First-principles data

We ran r²SCAN on the (10-10) surface of SrAu6Ge (R-3m) (9.9 Å film) and found that its work function is 4.27 eV.

When a Cd_Sb center in Sn2InSbTe5 (P21) (1 in 4) is calculated with MACE-MPA-0 (machine-learned potential) (remark: doubtful: it includes the strain energy of another functional's geometry), the substitution energy is -0.22 eV.

We ran vdW-DF-C09 on Cu2ZrTe3 (C2/m) and found that its calculated band gap is 0.00 eV.

We ran r²SCAN on the (100) surface of Fe7Ni3 (C2/m) (18.8 Å film) (remark: doubtful: it includes the strain energy of another functional's geometry) and found that its surface energy is 2.38 J/m2.

We ran r²SCAN on a neutral Al-on-Rh antisite in Hf2TiRh2NiAl3 (Amm2) (27-atom cell) and found that its mean outward shift of the defect site's first shell of neighbours is 0.071 Å and its largest shift of a host atom is 0.113 Å.

We ran HSE on the (110) surface of half-Heusler MnRhSb (8.5 Å film) and found that its work function is 4.39 eV.

When ordered Mn2Co4AlSn0.5Si0.5 (C2/m) is calculated with HSE, the density of states within about 0.4 eV of the Fermi level is 0.393 states/eV per atom, the spin polarisation near the Fermi level is -32.56 % and the largest spin moment on one atom is 3.866 μB.

When PtNi6Zn2 (C2/m) is calculated with r²SCAN, the lattice constant a is 8.005 Å, the lattice constant b is 3.594 Å, the lattice constant c is 7.645 Å, the density is 10.79 g/cm³, the mean distance to the nearest neighbour is 2.473 Å and the β of the conventional cell is 108.3 °.

We ran N12 on the (010) surface of ordered W0.5Mo0.5GeSi (Amm2) (9.2 Å film) (remark: doubtful: it includes the strain energy of another functional's geometry) and found that its surface energy is 2.31 J/m2.

We ran GGA-PBEsol on the (100) surface of MnCo3 (I4/mmm) (3.5 Å film) and found that its mean distance to the nearest neighbour is 2.372 Å, its distance between the film's outermost nuclei is 3.077 Å and its shortest distance between two atoms is 2.320 Å.

When a neutral V_Sb center in Ba2Mg2Sb2O (P63/mmc) (42-atom cell) is calculated with r²SCAN, the mean outward shift of the defect site's first shell of neighbours is -0.174 Å and the largest shift of a host atom is 0.174 Å.

We ran GGA-PBEsol on HfZr2CN2 (I4/mmm) and found that its lowest optical phonon at the zone centre (negative if imaginary) is 158.2 cm⁻¹.

When the (010) surface of CsTlTeSe2 (C2/m) (5.4 Å film) is calculated with PBEsol+D3(BJ), the electron affinity is 2.54 eV.

When the (100) surface of AgHg2AlSe4 (I-42m) (15.0 Å film) is calculated with PBEsol+D3, the ionization energy is 5.76 eV.

When a neutral Hg_Te center in ordered HgS0.5Se0.25Te0.25 (Pmm2) (32-atom cell) is calculated with HSE, the calculated widest gap near the Fermi level is 0.616 eV and the calculated gap between filled and empty levels is 0.616 eV.

We ran r2SCAN+D3(BJ)-ATM on the (001) surface of Cs3AuGe4 (Pmmn) (12.2 Å film) and found that its ionization energy is 2.95 eV.